reaction Me-amd* + O* → CH3NC(CH2)NCH3* + OH* on Ru(10-11), Me-amd: N,N'-dimethylacetamidinate by rev-vdW-DF2 (remark: not checked against measurements) => reaction energy (each species adsorbed separately) 0.41 eV
a-SiO₂ (4.1 Si-CH₃/nm²), etch step (*O)3Si(CH3) + HF(g) + NH3(g) → (*O)3SiF + CH4(g) + NH3(g) (HF replacing CH3, with NH3 as the proton's relay), reacting Si initially has nearest neighbors O at 1.61, 1.64 and 1.66 Å and C at 1.84 Å and loses its bond to the one at 1.84 Å, 1.45 nm² cell by rev-vdW-DF2//r2SCAN+rVV10 (remark: not checked against measurements; may include the release of crowding strain; one patch of a glass that a learned potential made; one site of one small amorphous model) => reaction energy (from the separated reactants to the separated products) -1.55 eV, reaction energy (from the separated reactants to the adsorbed products, before desorption) -1.85 eV, desorption energy of both gaseous products 0.30 eV
CH₃NH* fragmentation step giving CH₃* + NH* on a TiN(100) slab with an N/Ti mixed termination by RPBE//rev-vdW-DF2 (remark: not checked against measurements) => reaction energy (each species adsorbed separately) 0.52 eV
elementary step CHC* + O* → C2* + OH* on Ir(211) by optB88-vdW//rev-vdW-DF2 (remark: not checked against measurements) => reaction energy (each species adsorbed separately) 0.52 eV
*AlCl₂F → *AlClF + *Cl on the Al/Ni-terminated NiAl(110) facet by r2SCAN+rVV10//rev-vdW-DF2 (remark: this method puts whole depositions too far uphill) => reaction energy (each species adsorbed separately) 0.18 eV
Si(110) surface with each topmost Si atom bonded to one H atom, etch step F2(g) → F (on a further H) + F (on the site's own Si), with the surface's Si-Si (the named bond) and Si-H parted, which frees HF (the first reaction of F2 near the Si-Si back bond of (*Si)(*SiH)2SiF), simulation box with 1.25 nm² in-plane area by RPBE//r2SCAN+rVV10 (remark: not checked against measurements) => reaction energy (from the separated reactants to the product) -5.55 eV
amorphous Al2O3 with 7.2 OH per nm², reaction PhCOOH → C7H5O2* + H* (by O-H scission; PhCOOH = benzoic acid), 1.11 nm² cell by HSE06-D3(BJ)//r2SCAN+rVV10 (remark: not checked against measurements; one patch of a glass that a learned potential made; other bonds change too; the slab has a lower form) => reaction energy (from the separated reactants to the adsorbed products, with the surface annealed) -1.77 eV
WO₂Cl* → WO₂* + Cl* on W(110) by optB88-vdW//rev-vdW-DF2 (remark: this method puts whole depositions too far uphill) => reaction energy (each species adsorbed separately) -0.50 eV
CHCHO* → CCHO* + H* on Mo(321) by rev-vdW-DF2 (remark: not checked against measurements) => reaction energy (each species adsorbed separately) -0.68 eV
reaction AlH2(Cp)* → AlH2* + (Cp)* on Al-terminated θ-CuAl2(001) by RPBE//rev-vdW-DF2 (remark: this method puts whole depositions too far uphill) => reaction energy (each species adsorbed separately) 0.09 eV
clean (111) surface of Rh, reaction Br* + H* → HBr (ligand's removal by adsorbed hydrogen; following HBr → Br* + H*), slab model with a 0.99 nm² lateral cell by rev-vdW-DF2//r2SCAN+rVV10 (remark: not checked against measurements; its electronic state is in doubt; r2SCAN+rVV10's magnetism here may be an artefact) => reaction energy (to the separated products) 2.22 eV
the reaction SiH3* → SiH2* + H* on Si-terminated hexagonal MoSi2(10-11) by RPBE//rev-vdW-DF2 (remark: not checked against measurements) => reaction energy (each species adsorbed separately) -0.40 eV
the reaction Ni(cyclo[CCHCHCHCH])* → Ni* + cyclo[CCHCHCHCH]* on Ni(111) by r2SCAN+rVV10//rev-vdW-DF2 (remark: this method puts whole depositions too far uphill) => reaction energy (each species adsorbed separately) 0.86 eV
*CoH(PF₃)₃ → *Co(PF₃)₃ + *H on the Co/Si-terminated CoSi(100) facet by RPBE//rev-vdW-DF2 (remark: this method puts whole depositions too far uphill) => reaction energy (each species adsorbed separately) 0.17 eV
Ti(C₂H₅)Cl₃* decomposition to TiCl₃* + C₂H₅* on an Al-terminated γ-TiAl(110) slab by r2SCAN+rVV10//rev-vdW-DF2 (remark: this method puts whole depositions too far uphill; the energy of spin polarization is rev-vdW-DF2's; the slab's lower magnetic state isn't used) => reaction energy (each species adsorbed separately) 0.51 eV
splitting of chemisorbed SiClI₂ into adsorbed SiClI and an iodine adatom on Si-terminated WSi₂(112) with the tetragonal structure by r2SCAN+rVV10//rev-vdW-DF2 (remark: not checked against measurements) => reaction energy (each species adsorbed separately) -0.61 eV
surface reaction CoO(Me-amd)(ads) → Co(Me-amd)(ads) + O(ads) on Co(0001), Me-amd: N,N'-dimethylacetamidinate by r2SCAN+rVV10//rev-vdW-DF2 (remark: this method puts whole depositions too far uphill) => reaction energy (each species adsorbed separately) 0.34 eV
Langmuir–Hinshelwood reaction between Mo(NH)Br₂* and H* giving Mo(NH)Br* and HBr* on Mo/N-terminated beta-Mo₂N(001) by optB88-vdW//rev-vdW-DF2 (remark: this method puts whole depositions too far uphill) => reaction energy (each species adsorbed separately) 1.55 eV
the reaction cyclo[CH(SiCl3)CHCHCHCH]* → (Cp)* + SiCl3* on Ni/Si-terminated NiSi(111) by r2SCAN+rVV10//rev-vdW-DF2 (remark: not checked against measurements) => reaction energy (each species adsorbed separately) -0.78 eV
splitting of surface-bound Al(C₂H₅)(acac) into Al(C₂H₅) and acac adsorbates on the RhAl(110) surface terminated by aluminum and rhodium, acac: acetylacetonate by r2SCAN+rVV10//rev-vdW-DF2 (remark: this method puts whole depositions too far uphill) => reaction energy (each species adsorbed separately) 0.95 eV
InGaZnO₄ (amorphous), reaction In-O + H2O → In-OH + H-O of one molecule with one In-O bond, one In–O bond (2.13 Å, chosen for a low saddle-point energy), In under attack 5-fold coordinated by O, leaving O shared by 1 Ga and 2 In at 94° and 120° to the bond by PBE0-D3(BJ) on r2SCAN+rVV10 geometries (remark: the same calculation in r2SCAN+rVV10 missed its lab check on reaction energies; a learned potential made the glass; other bonds change too; the search is unsure in glasses with a metal; the attacked bond doesn't fully break) => reaction energy (from the free gas and the empty glass, negative if favourable) -0.02 eV
a-HfO₂ slab with 6.7 surface OH per nm², reaction O-[C3H9Si]* + HfCp2Cl2 → O-Hf(C5H5)2Cl* + [C3H9Si]Cl (HfCp2Cl2 = dichlorobis(cyclopentadienyl)hafnium) at a full inhibitor layer of (dimethylamino)trimethylsilane (bound by SiMe3(NMe2) + H* → SiC3H9* + C2H7N; 2.5 per nm²), 1.19 nm² of surface per supercell by r2SCAN+rVV10 (remark: not checked against measurements; one patch of a glass that a learned potential made) => reaction energy (from the separated reactants to the separated products) 0.17 eV
Pt(111) (clean surface), reaction Mo(NMe2)4 → C8H23MoN4* + H* (by C-H scission; Mo(NMe2)4 = tetrakis(dimethylamido)molybdenum), 1.07 nm² of surface per supercell by RPBE//r2SCAN+rVV10 (remark: not checked against measurements; its electronic state is in doubt) => reaction energy (from the separated reactants to the adsorbed products) 0.03 eV
Cu(111) (clean surface), reaction Ru(EtCp)2 → C14H17Ru* + H* (by C-H scission; Ru(EtCp)2 = bis(ethylcyclopentadienyl)ruthenium) at a full inhibitor layer of ethanol (bound by EtOH → C2H5O* + ½ H2; 4.7 per nm²), 1.48 nm² of surface per supercell by optB88-vdW//r2SCAN+rVV10 (remark: not checked against measurements; the inhibitors move aside, over an unknown barrier) => reaction energy (from the separated reactants to the adsorbed products) 0.37 eV